Crystal & Symmetry & Case & Theory & Remark & Result \\
\hline
BaAu$_2$InBi & I-4m2, tetragonal & (100) face, 4.7 Å thin film & r²SCAN & doubtful & N(E) within ~0.2 eV of E$_F$ 0.646 states/eV per atom \\
IrRhZnSi & F-43m, cubic & (110) face, 8.4 Å thin film & HSE06 & - & N(E) within ~0.2 eV of E$_F$ 0.341 states/eV per atom \\
VRu$_3$Ge$_2$ & P4/mmm, tetragonal & (101) face, 8.5 Å thin film & HSE12 & doubtful: it includes the strain energy of another functional's geometry & E$_{surf}$ 2.67 J m-2 \\
Ca5AuZn4 & P4/mmm & - & HSE06 & - & N(E) within ~0.2 eV of E$_F$ 0.570 states/eV per atom \\
TeS$_2$ & C2, monoclinic & - & LDA & - & calculated band-gap energy 0.59 eV \\
ZrPt4S5Se5 & Cm & - & HISS+SOC & - & calculated smallest direct gap 1.668 eV \\
MgAgInSe$_3$ & Cm, monoclinic & (010) face, 6.4 Å thin film & HSE06 & - & nearest-neighbor distance averaged over all atoms 2.534 Å; distance between the top and bottom atomic planes of the slab 4.844 Å; minimum atomic pair distance r$_{min}$ 2.488 Å \\
Ca$_2$SnO$_4$ & Pbam, orthorhombic & (100) face, 14.3 Å thin film & optB88-vdW & - & CBM depth below vacuum 3.85 eV \\
stannite Cu₂HgSnTe₄ & - & - & HISS & doubtful & calculated largest energy gap near the Fermi level 0.604 eV; calculated HOMO-LUMO gap 0.604 eV \\
BaLaNO & Pmc2$_1$, orthorhombic & P at the N position, x_P = 6.25% & HSE06 & - & calculated largest energy gap near the Fermi level 2.067 eV; calculated HOMO-LUMO gap 2.067 eV \\
KTaO3 & Pm-3m & Ir substituting for Ta, 1 in 7 & r²SCAN & - & a-axis lattice constant 3.984 Å; ⟨d⟩ from the doped site to its 6 NNs 1.978 Å; volume change per atom -0.896 % \\
TiNiCu$_2$ & - & (001)-oriented film, approximately 10 Å in thickness, {001}-oriented with respect to the parent tetragonal axes & vdW-DF-cx & - & electron work function 4.46 eV \\
Pt$_3$Se$_4$Te$_2$ & Cm, monoclinic & 2D form, 1 monolayer & HSE06+D3(BJ) & doubtful: it includes the strain energy of another functional's geometry & E$_{form}$ -0.22 eV atom⁻¹ \\
Sn3Si2 & Cm & neutral Si vacancy (site 2 of 4), 30-atom cell & HSE06 & - & N(E) within ~0.4 eV of E$_F$ 0.204 states/eV per atom \\
SrO$_3$ & Aea2, orthorhombic & - & r²SCAN+D3(BJ) & - & calculated smallest direct gap 2.893 eV \\
BaCaZn2Ge2 & P-3m1 & (11-20) surface, 8.7 Å film & PET-OMAD-S (machine-learned potential) & - & E$_{surf}$ 0.76 J m-2 \\
TaSi2C3 & I-4m2 & (100) surface, 7.9 Å film & MS1 & - & electron work function 4.29 eV \\
CsFeGaF$_6$ & P312, trigonal & - & r²SCAN & - & maximum local spin moment 3.606 Bohr magnetons \\
Heusler alloy TiRu$_2$Ge & - & (110) face, 8.5 Å thin film & HSE06 & - & electron work function 4.25 eV \\
SiC & P3m1, trigonal & B at the C position (site 5 of 5), site fraction 1/20 & HSE06 & doubtful & substitution energy E$_{sub}$ 2.55 eV \\
Pd$_2$AgSb & Fm-3m, cubic & (110) face, 9.1 Å thin film & mBEEF & doubtful & N(E) within ~0.2 eV of E$_F$ 0.463 states/eV per atom \\
CsPdBr$_3$ & C2/c, monoclinic & (110) face, 6.3 Å thin film & LDA & - & ionization potential (IP) 5.02 eV \\
K$_2$Pd$_3$Te$_4$ & Fmmm, orthorhombic & (001) face, 6.7 Å thin film & optB88-vdW & - & CBM depth below vacuum 3.21 eV \\
MnFe$_2$PdNi$_2$ & P4mm, tetragonal & - & r²SCAN & - & calculated band-gap energy 0.00 eV \\
ZrV$_4$IrGa$_2$ & I4/mmm, tetragonal & - & HSE06 & doubtful: it includes the strain energy of another functional's geometry & mixing enthalpy with respect to I4/mmm Zr$_5$IrGa$_2$ and I4/mmm V$_5$IrGa$_2$ 139.0 meV atom⁻¹ \\
Sr$_4$PbSe$_5$ & I4/m, tetragonal & - & r²SCAN & - & calculated largest energy gap near the Fermi level 2.508 eV; calculated HOMO-LUMO gap 2.508 eV \\
alpha-Ta$_2$C & - & Ga at the Ta position, x_Ga = 16.7% & r²SCAN-L & - & N(E) within ~0.4 eV of E$_F$ 0.372 states/eV per atom \\
HfPtGe & Pnma, orthorhombic & Si at the Ge position, site fraction 1/8 & GAM & - & substitution energy E$_{sub}$ -1.13 eV \\
TiSi4C5 & Cm & P substituting for C (site 3 of 5), 4% P & HSE06 & - & calculated largest energy gap near the Fermi level 2.110 eV; calculated HOMO-LUMO gap 0.000 eV \\
1T-NbTe$_2$ & P-3m1, trigonal & Bi at the Te position, x_Bi = 5.56% & HSE06+D3(BJ) & doubtful: the cells may differ in a second way, such as a distortion that only some of them made, so their differences needn't come from the stated change & N(E) within ~0.4 eV of E$_F$ 0.329 states/eV per atom \\
LaPdIn$_2$ & Cmcm, orthorhombic & (001) face, 18.7 Å thin film & PBEsol & - & E$_{surf}$ 1.14 J m-2 \\
Ir$_2$SbAsTe$_2$ & P2$_1$, monoclinic & - & r²SCAN & - & reciprocal of the direction-averaged inverse hole effective mass 0.309 mₑ; mixing enthalpy with respect to Pca21 IrAsTe and Pca21 IrSbTe 24.52 meV atom⁻¹ \\